{"formula": "ordered Ga0.875Al0.125As", "sg": "F-43m", "case": "interstitial silicon, ordered phase of the alloy", "xc": "DD-RSH-CAM", "r_min(Si–Ga), charge state q = +2 [angstrom]": 2.64, "r_min(Si–Ga), charge state q = 0 [angstrom]": 2.27}